DFT results

Task: estimate the PET-MAD, by classical dynamics result for KTi6Ru6Al2Bi2 (P-4m2, tetragonal) (temperature: 1200).
Answer: linear thermal expansivity α averaged over 300–1200 K in MD with a foundation potential 13.9 ppm/°C